First-principles data

Compound & Symmetry & System & Method & Remark & Result \\
\hline
wurtzite GaN & P63mc & defect pair of a S-for-N substitution and a N vacancy (S_N–V_N), charge 0, Cs symmetry, local vibrational mode: the 2nd highest of 3, in a phonon gap & PBEsol at r²SCAN's lattice & its lab check passed, but had no case like this; the structure may be metastable in r2SCAN & harmonic wavenumber 363 cm-1 \\
alpha-cristobalite SiO2 (101) surface carrying 4.9 × 10¹⁴ single silanols/cm² & - & band of the Si-O stretch of O bonded to Si and Sn (mixed with the Sn-O stretch of O bonded to Si and Sn; one mode per cell) at the reacting site after the step O-SiMe3* + Sn(NMe2)4 → O-Sn(NMe2)3* + SiMe3(NMe2) (earlier: SiMe3(NMe2) binds at O-H and loses NMe2 as HNMe2), 1.6 nm² cell & DFT-PBEsol & such values missed their lab check in r2SCAN+rVV10; the product may have lower forms & harmonic wavenumber 1041 cm-1 \\
adsorbate-free Si(001)-(2x1) & - & gain peak (mostly the symmetric N-H stretch of NH2 bonded to Ge) in the infrared difference spectrum (after less before, reacting groups only, field normal to the surface, 20 cm-1 line width) of the step NH3(g) → NH2* + H* (at neighbouring atoms of two dimers in one row (bare Ge and bare Ge)), 2.4 nm² cell & r²SCAN+rVV10 & the product may have lower forms & harmonic wavenumber 3452 cm-1 \\
hydroxylated monoclinic HfO2(001), with 7.6 bridging OH per nm² & - & band of the bend of OH bonded to two Hf (mixed with the Hf-O stretch of OH bonded to two Hf; the 3rd highest in wavenumber of 3 such; one mode per cell) at the reacting site after the step O-H* + O-MoO2Cl* → (O)2MoO2* + HCl (earlier: MoO2Cl2 binds at O-H and loses Cl as HCl), 1.1 nm² cell & DFT-PBEsol & such values missed their lab check in r2SCAN+rVV10; the product may have lower forms; less sure, as it couples to atoms that were held & harmonic wavenumber 477 cm-1 \\
pristine (0001) face of beta-Si3N4 & - & band of the rock of CH3 bonded to C (mixed with the rock of CH3 bonded to N; rock of CH2 bonded to C and N; the 2nd highest in wavenumber of 3 such; 3 modes per cell) at the reacting site after the step Hf(NEtMe)4 → Hf(NEtMe)3* + NEtMe*, 1.5 nm² cell & DFT-PBEsol & such values missed their lab check in r2SCAN+rVV10; the product may have lower forms & harmonic wavenumber (intensity-weighted mean) 1074 cm-1 \\
diamond C(111):H surface (one H per top-layer C) & - & band of the antisymmetric C-H stretch of CH3 bonded to N (the lower in wavenumber of 2 such; 6 modes per cell) at the reacting site after the step C-H* + Hf(NMe2)4 → C-Hf(NMe2)3* + HNMe2, 0.9 nm² cell & rev-vdW-DF2 & the product may have lower forms & harmonic wavenumber (intensity-weighted mean) 2880 cm-1 \\
2H-WSe2 & P63/mmc & defect pair of a P-for-Se substitution and a Ta-for-W substitution (P_Se–Ta_W), 2H polytype, at the measured lattice, charge 0, Cs symmetry, local vibrational mode: the highest of 3 & DFT-HSE06 & - & harmonic wavenumber 383 cm-1 \\
zinc-blende InP & F-43m & defect pair of a Cd-for-In substitution and a N-for-P substitution (Cd_In–N_P), charge -1, C3v symmetry, local vibrational mode: the highest of 2, 2-fold degenerate & DFT-r2SCAN & - & harmonic wavenumber 476 cm-1; harmonic wavenumber (64-site cell, one k-point) 480 cm-1; harmonic wavenumber (¹⁵N in place of ¹⁴N at the defect's N) 461 cm-1 \\
bare Mo(110) & - & band of the antisymmetric deformation of CH3 bonded to three Mo (the higher in wavenumber of 2 such; one mode per cell) at the reacting site after the step InMe3 → InMe2* + Me*, 1.1 nm² cell & rev-vdW-DF2 & such values missed their lab check in r2SCAN+rVV10; the product may have lower forms & harmonic wavenumber 1291 cm-1 \\
4H-SiC & P63mc & defect pair of a Si antisite on the C site and a Si antisite on the C site (Si_C–Si_C), 4H polytype, charge +1, Cs symmetry, local vibrational mode: the 3rd highest of 3, in a phonon gap & HSE06 at r²SCAN's lattice & its lab check passed, but had no case like this & harmonic wavenumber 650 cm-1 \\
hydroxyl-covered α-Al2O3(1-102) with terminal OH at 4.1/nm² and bridge-bonded OH at 4.1/nm² & - & band of the Si-O stretch of O bonded to Al and Si (mixed with the Al-O stretch of O bonded to Al and Si; one mode per cell) at the reacting site after the step O-H* + SiMe3(NMe2) → O-SiMe3* + HNMe2, 1.2 nm² cell & rev-vdW-DF2 & such values missed their lab check in r2SCAN+rVV10; the product may have lower forms & harmonic wavenumber 932 cm-1 \\
wurtzite AlN & P63mc & B on Al's site next to a vacancy of N, charge +3, Cs symmetry, local vibrational mode: the 2nd highest of 2 & RPBE at r²SCAN's lattice & may lie within the host's longitudinal optical band & harmonic wavenumber 965 cm-1 \\
diamond-cubic Ge & Fd-3m & Bi on Ge's site next to interstitial H, at the measured lattice, charge 0, C3v symmetry, local vibrational mode: the highest of 2, mainly a stretch of Ge-H & DFT-PBEsol & the cell may be too small & harmonic wavenumber (64-site cell, one k-point) 1674 cm-1 \\
a-InGaZnO4 (6.9 OH/nm²) & - & band of the bend of OH bonded to In and Zr (the highest in wavenumber of 3 such; one mode per cell) at the reacting site after the step O-ZrCl3* + H2O → O-ZrCl2(OH)* + HCl (earlier: ZrCl4 binds at O-H and loses Cl as HCl), 1.2 nm² cell & DFT-PBEsol & such values missed their lab check in r2SCAN+rVV10; one small patch, and a learned potential made the glass; other bonds also changed, which the equation doesn't show; the product may have lower forms & harmonic wavenumber 1134 cm-1 \\
wurtzite ZnO & P63mc & defect pair of an Ag-for-Zn substitution and interstitial Li (Ag_Zn–Li_i), charge 0, Cs symmetry, local vibrational mode: the 2nd highest of 6 & DFT-r2SCAN & its lab check passed, but had no case like this; may lie within the host's longitudinal optical band & harmonic wavenumber 618 cm-1; harmonic wavenumber (⁶Li in place of ⁷Li at the defect's Li) 628 cm-1 \\
bare Ru(0001) & - & band of the antisymmetric Ru-O stretch of O bonded to C and three Ru (mixed with the skeletal bend at Ru bonded to O and 9 Ru; 2 modes per cell) at the reacting site before the step OMe* → O* + CH3* (earlier: OMe is adsorbed alone), 1.0 nm² cell & r²SCAN+rVV10 & such values missed their lab check in r2SCAN+rVV10 & harmonic wavenumber (intensity-weighted mean) 333 cm-1; harmonic wavenumber with D in place of H 320 cm-1 \\
zinc-blende GaP & - & defect pair of a Si-for-Ga substitution and a Si-for-Ga substitution (Si_Ga–Si_Ga), charge 0, Cs symmetry, local vibrational mode: the 3rd highest of 6 & HSE06 at r²SCAN's lattice & the structure may be metastable in r2SCAN & harmonic wavenumber (64-site cell, one k-point) 484 cm-1 \\
bare (111)-oriented Ir & - & band of the symmetric Ir-Si stretch of SiH bonded to three Ir (one mode per cell) at the reacting site after the step SiH3* → SiH2* + H* (earlier: SiH4 dissociates at its bond to H), 1.0 nm² cell & rev-vdW-DF2 & such values missed their lab check in r2SCAN+rVV10; one H had left the Si atom beforehand, which the equation doesn't show; the product may have lower forms & harmonic wavenumber 444 cm-1 \\
zinc-blende GaAs & - & defect pair of a Cu-for-Ga substitution and interstitial Li (Cu_Ga–Li_i), charge -1, C3v symmetry, local vibrational mode: the highest of 2, mainly a stretch of Cu-Li & DFT-r2SCAN & - & harmonic wavenumber 376 cm-1; harmonic wavenumber (64-site cell, one k-point) 380 cm-1; harmonic wavenumber (⁶Li in place of ⁷Li at the defect's Li) 403 cm-1 \\
hydroxylated hexagonal La2O3(0001), with 10.0 OH per nm² & - & band of the bend of OH bonded to Hf and La (mixed with the bend of OH bonded to three La; one mode per cell) at the reacting site after the step O-H* + O-HfCl3* → (O)2HfCl2* + HCl (earlier: HfCl4 binds at O-H and loses Cl as HCl), 1.2 nm² cell & rev-vdW-DF2 & such values missed their lab check in r2SCAN+rVV10; one of several forms of this termination; the product may have lower forms & harmonic wavenumber 639 cm-1 \\
rhombohedral LaAlO3 & R-3c & defect pair of a N-for-O substitution and a Sr-for-La substitution (N_O–Sr_La), charge +2, C1 symmetry, local vibrational mode: the highest of 3 found about its light atoms & HSE06 at r²SCAN's lattice & its lab check passed, but had no case like this & harmonic wavenumber 965 cm-1 \\
CaF2 & Fm-3m & Y on Ca's site next to interstitial H, charge 0, C4v symmetry, local vibrational mode: the 2nd highest of 3, 2-fold degenerate & DFT-r2SCAN & - & harmonic wavenumber 1014 cm-1; harmonic wavenumber (from the fewer displacements used to compare functionals) 1019 cm-1; harmonic wavenumber (D in place of the defect's H) 735 cm-1 \\
zincblende ZnS(110) surface with one H2S adsorbed per surface Zn atom and 1/3 of the molecules dissociated to SH + H & - & band of the Mo-O stretch of O bonded to Mo (the higher in wavenumber of 2 such; one mode per cell) at the reacting site after the step S-H* + MoO2Cl2 → S-MoO2Cl* + HCl, 1.2 nm² cell & r²SCAN+rVV10 & the product may have lower forms & harmonic wavenumber 1009 cm-1; harmonic wavenumber with D in place of H 1009 cm-1 \\